amorphous Ga-Zn oxide (Ga:Zn = 5:1), O atom (bonded to 2 Ga and 1 Zn; 2.66 Å from the defect) at an O vacancy holding one H (charge -1; as H on metal; the missing O was bonded to 3 Ga; nearest metals Ga at 1.9 Å, Ga at 2.0 Å, Ga at 2.5 Å, Ga at 2.9 Å and Zn at 3.0 Å) by DFT-r2SCAN (remark: not checked against measurements; a learned potential made the glass; metals trap two of the electrons; includes a lasting rearrangement of the glass; without the cell's charged background, about 0.2 eV higher per unit of positive charge; with the core hole its sign may differ) → initial-state O 1s core-level binding energy shift relative to the O average in the defect-free film -0.37 eV, initial-state oxygen 1s core-electron binding energy minus that of the same atom without the defect -0.10 eV
amorphous In-Ga oxide (In:Ga = 1:1), O atom (bonded to 3 Ga; 3.86 Å from the defect) at an O vacancy (charge 0; the missing O was bonded to 2 In and 2 Ga; nearest metals In at 2.0 Å, Ga at 2.0 Å, Ga at 2.4 Å, In at 2.9 Å and In at 3.4 Å) by DFT-r2SCAN (remark: not checked against measurements; a learned potential made the glass; with the core hole its sign may differ) → initial-state O 1s core-level binding energy shift relative to the O average in the defect-free film 0.23 eV, initial-state oxygen 1s core-electron binding energy minus that of the same atom without the defect 0.19 eV
amorphous Ga-Zn-O with Ga:Zn = 1:2, O atom (bonded to 4 Zn; 3.95 Å from the defect) at interstitial H (charge -1; as a hydroxyl; nearest metals Ga at 2.3 Å, Zn at 2.4 Å, Ga at 2.6 Å, Ga at 2.7 Å and Zn at 2.8 Å) by DFT-r2SCAN (remark: not checked against measurements; a learned potential made the glass; it may ionize in a larger cell; metals trap two of the electrons, and in HSE06 such forms are almost never as stable as charge +1; without the cell's charged background, about 0.2 eV higher per unit of positive charge; with the core hole its sign may differ) → initial-state O 1s core-level binding energy shift relative to the O average in the defect-free film -0.15 eV, initial-state oxygen 1s core-electron binding energy minus that of the same atom without the defect 0.08 eV
amorphous In-Zn oxide (In:Zn = 5:1), O atom (neighbours In at 2.08 Å (which has 4 O), In at 2.10 Å (5 O), In at 2.17 Å (6 O); 2.49 Å from the defect) at interstitial H (charge -1; as H on metal; nearest metals In at 1.8 Å, In at 1.9 Å, In at 2.1 Å, Zn at 3.1 Å and In at 3.4 Å) by DFT-r2SCAN (remark: not checked against measurements; a learned potential made the glass; the structure isn't a minimum in HSE06; usually not the lowest form at this charge; without the cell's charged background, about 0.2 eV higher per unit of positive charge; with the core hole its sign may differ) → initial-state O 1s core-level binding energy shift relative to the O average in the defect-free film -0.67 eV, initial-state oxygen 1s core-electron binding energy minus that of the same atom without the defect -0.96 eV
amorphous In-Ga-O with In:Ga = 2:1, O atom (bonded to 1 In and 3 Ga; 3.34 Å from the defect) at an O vacancy (charge +2; the missing O was bonded to 3 In; nearest metals In at 1.8 Å, In at 2.1 Å, In at 2.5 Å, In at 3.3 Å and Ga at 3.3 Å) by DFT-r2SCAN (remark: not checked against measurements; a learned potential made the glass; includes a lasting rearrangement of the glass; without the cell's charged background, about 0.2 eV higher per unit of positive charge; with the core hole its sign may differ) → initial-state O 1s core-level binding energy shift relative to the O average in the defect-free film 1.01 eV, initial-state oxygen 1s core-electron binding energy minus that of the same atom without the defect -0.18 eV
amorphous In-Ga-O with In:Ga = 1:5, O atom (bonded to 3 Ga; 3.25 Å from the defect) at an O vacancy holding one H (charge +1; as H on metal; the missing O was bonded to 3 Ga; nearest metals Ga at 1.7 Å, Ga at 2.1 Å, Ga at 2.2 Å, Ga at 3.4 Å and Ga at 3.6 Å) by DFT-r2SCAN (remark: not checked against measurements; a learned potential made the glass; the structure isn't a minimum in HSE06; without the cell's charged background, about 0.2 eV higher per unit of positive charge; with the core hole its sign may differ) → initial-state O 1s core-level binding energy shift relative to the O average in the defect-free film -0.23 eV, initial-state oxygen 1s core-electron binding energy minus that of the same atom without the defect -0.07 eV
a-In–Ga–Zn–O with cation ratio In:Ga:Zn = 3:2:1, O atom (bonded to 3 In and 1 Zn; 3.18 Å from the defect) at an O vacancy holding two H (charge 0; as two H on metals; the missing O was bonded to 1 In, 1 Ga and 1 Zn; nearest metals Ga at 1.8 Å, Zn at 1.9 Å, In at 2.2 Å, Ga at 3.2 Å and Ga at 3.5 Å) by DFT-r2SCAN (remark: not checked against measurements; a learned potential made the glass; with the core hole its sign may differ) → initial-state O 1s core-level binding energy shift relative to the O average in the defect-free film 0.31 eV, initial-state oxygen 1s core-electron binding energy minus that of the same atom without the defect -0.08 eV
a-In–Ga–Zn–O with cation ratio In:Ga:Zn = 2:3:1, O atom (of a hydroxyl; neighbours Ga at 1.89 Å (which has 4 O), Ga at 1.92 Å (5 O); H at 0.972 Å; 0.97 Å from the defect) at interstitial H (charge -1; as a hydroxyl; nearest metals Ga at 2.6 Å, Ga at 2.6 Å, Ga at 2.8 Å, Ga at 3.4 Å and Zn at 3.4 Å) by DFT-r2SCAN (remark: not checked against measurements; a learned potential made the glass; it may ionize in a larger cell; metals trap two of the electrons, and in HSE06 such forms are almost never as stable as charge +1; without the cell's charged background, about 0.2 eV higher per unit of positive charge; with the core hole its sign may differ) → initial-state O 1s core-level binding energy shift relative to the O average in the defect-free film 1.39 eV, initial-state oxygen 1s core-electron binding energy minus that of the same atom without the defect 0.57 eV
amorphous Ga-Zn-O with Ga:Zn = 2:1, O atom (bonded to 3 Ga and 1 Zn; to 3 Ga without the defect; 2.14 Å from the defect) at an O vacancy (charge +2; the missing O was bonded to 2 Ga and 1 Zn; nearest metals Ga at 1.9 Å, Ga at 2.2 Å, Zn at 2.5 Å, Ga at 3.4 Å and Ga at 3.5 Å) by DFT-r2SCAN (remark: not checked against measurements; a learned potential made the glass; without the cell's charged background, about 0.2 eV higher per unit of positive charge; with the core hole its sign may differ) → initial-state O 1s core-level binding energy shift relative to the O average in the defect-free film 0.26 eV, initial-state oxygen 1s core-electron binding energy minus that of the same atom without the defect 0.08 eV
amorphous In-Zn-O with In:Zn = 2:1, O atom (bonded to 3 In; 3.97 Å from the defect) at an O vacancy (charge +2; the missing O was bonded to 2 In and 1 Zn; nearest metals In at 2.4 Å, Zn at 2.6 Å, In at 2.8 Å, In at 3.0 Å and In at 3.1 Å) by DFT-r2SCAN (remark: not checked against measurements; a learned potential made the glass; without the cell's charged background, about 0.2 eV higher per unit of positive charge; with the core hole its sign may differ) → initial-state O 1s core-level binding energy shift relative to the O average in the defect-free film 0.02 eV, initial-state oxygen 1s core-electron binding energy minus that of the same atom without the defect 0.22 eV
a-In–Ga–Zn–O with cation ratio In:Ga:Zn = 1:3:2, O atom (bonded to 2 Ga and 1 Zn; 2.99 Å from the defect) at interstitial H (charge +1; as a hydroxyl; nearest metals Zn at 2.4 Å, In at 2.5 Å, Zn at 2.6 Å, Ga at 2.8 Å and Zn at 3.5 Å) by DFT-r2SCAN (remark: not checked against measurements; a learned potential made the glass; without the cell's charged background, about 0.2 eV higher per unit of positive charge; with the core hole its sign may differ) → initial-state O 1s core-level binding energy shift relative to the O average in the defect-free film 0.27 eV, initial-state oxygen 1s core-electron binding energy minus that of the same atom without the defect 0.09 eV
amorphous In-Ga-Zn oxide (In:Ga:Zn = 2:1:2), O atom (of a hydroxyl; neighbours Zn at 2.04 Å (which has 5 O), Zn at 2.08 Å (4 O), In at 2.26 Å (5 O); H at 0.989 Å; 0.99 Å from the defect) at interstitial H (charge -1; as a hydroxyl; nearest metals Zn at 2.4 Å, Zn at 2.5 Å, In at 2.7 Å, In at 2.9 Å and In at 3.0 Å) by DFT-r2SCAN (remark: not checked against measurements; a learned potential made the glass; it may ionize in a larger cell; metals trap two of the electrons, and in HSE06 such forms are almost never as stable as charge +1; includes a lasting rearrangement of the glass; without the cell's charged background, about 0.2 eV higher per unit of positive charge; with the core hole its sign may differ) → initial-state O 1s core-level binding energy shift relative to the O average in the defect-free film 0.01 eV, initial-state oxygen 1s core-electron binding energy minus that of the same atom without the defect 0.50 eV